Within r2SCAN, an O atom (neighbours Ga at 1.87 Å (which has 4 O), In at 2.17 Å (5 O), In at 2.20 Å (5 O), Zn at 2.36 Å (4 O)) in amorphous InGaZnO4 (cooled at 3 K/ps) (defect-free, quenched sample 3) (remark: not checked against measurements; a learned potential made the glass) is found to have an initial-state O 1s binding energy relative to the average for oxygen in the defect-free film of -0.03 eV.